formula  space group  case  functional  quadrupole coupling eQVzz/h of ²⁷Al [MHz]  field-gradient asymmetry η  net spin on the atom (in its Voronoi cell) [electrons]
theta-Al2O3  C2/m  vacancy of Al next to a vacancy of O, charge 0, spin 1/2, on the Al site with 4 O at a mean 1.77 Å and the O site with 3 Al at a mean 1.83 Å, about Cs symmetry, nucleus: Al with 4 O at 1.75 to 1.80 Å, 4.32 Å from the atom with the most spin, mean of 2 alike  DFT-HSE06  5.51  0.76  0.000